Computed values

crystal  space group  system  theory  surface energy per unit area [J/m^2]
(001) Nb2NiSi2 surface  C2/m  without spin polarization  r²SCAN  2.39
CrTi3Se8  R-3m  (0001) surface  r2SCAN+rVV10  0.16